TiZrS4 (space group P3m1), +1.5% uniaxial strain along [11-20], other dimensions held by PBE+D3(BJ) (remark: without LO-TO splitting) -> highest-frequency Γ mode without LO–TO splitting 359 cm-1
ordered Hf0.75Zr0.25 (space group Pmm2), under biaxial strain of -1.2% in the (010) plane by PET-OMat-S (machine-learned potential) -> lowest optical phonon frequency at Γ (imaginary shown as negative) 68.01 cm-1